{"compound": "adsorbed SiI3OCH(CH3)2 on Si–Ti-terminated C54-TiSi2(131) (lattice constants ordered a < b < c)", "method": "rev-vdW-DF2", "remark": "an adsorbate has partly split; some starts fell apart, so it may be short-lived", "d(O–Si) in the adsorbate [angstrom]": 1.75, "longest Si-I bond length in the adsorbate [angstrom]": 3.02}